Calculated properties

According to DD-PBE0 on HSE06 geometries, In on Si's site next to interstitial Cr in diamond cubic Si (Fd-3m) (charge 0, spin 5/2, about C3v symmetry, nucleus: Si with 4 Si at 2.35 to 2.42 Å and 1 Cr at 2.74 Å, 2.74 Å from the atom with the most spin, mean of 3 alike) (remark: the isotropic part lacks core polarization) has an isotropic hyperfine constant a(²⁹Si) of 3.29 MHz and a silicon-29 dipolar hyperfine coupling constant (A∥ − A_iso)/2 of -1.52 MHz.